DFT results

We ran PET-MAD-S 1.6 (machine-learned potential) on CuAu-type NaBi and found that its volume is 28 Å³/atom.
We ran rev-vdW-DF2 on cubic AlCNi3 (space group No. 221) and found that its density of states within about 0.2 eV of the Fermi level is 0.407 states/eV per atom.
When trigonal Ti2HfCN2 (space group No. 156) ((0001) biaxial strain, ε = -1.2%) is calculated with GGA-PBE, the density of states within about 0.2 eV of the Fermi level is 0.350 states/eV per atom.
We ran PET-MAD-S 1.6 (machine-learned potential) on cubic Ge5C3 (space group No. 215) and found that its volume is 14 Å³/atom.
When trigonal CoZn4O5 (space group No. 156) is calculated with PBE+U, the net moment is 0.3 μB/atom.
We ran GW (G0W0@PBE) on trigonal CaMg2Bi2 (space group No. 164) and found that its computed band gap is 1.1 eV.
We ran GGA-PBEsol on monoclinic Hg3S2Se (space group No. 8) and found that its energy of formation is -0.2 eV/atom.
When Sr2ZrNbO6 (space group P4/mmm) is calculated with GGA-PBE, the density of states within about 0.2 eV of the Fermi level is 0.203 states/eV per atom.
We ran GGA-PBEsol on zinc blende Si0.5Sn0.5 and found that its energy relative to the Cm structure is -5.97 meV/atom.
When rhombohedral Al4TeSeS2 (space group No. 160) is calculated with SevenNet-0+D3(BJ) (machine-learned potential), the volume is 24 Å³/atom.
When tetragonal Fe4PtNi3 (space group No. 123) is calculated with EAM (force field), the shear modulus (Hill average) is 48.17 GPa, the Young's modulus (Hill average) is 130.9 GPa, the elastic constant C11 is 174.6 GPa, the elastic constant C12 is 147.9 GPa, the elastic constant C13 is 141.4 GPa and the elastic constant C33 is 175.0 GPa.
When orthorhombic Ta2W3Nb (space group No. 35) is calculated with RPBE, the density of states within about 0.2 eV of the Fermi level is 0.736 states/eV per atom.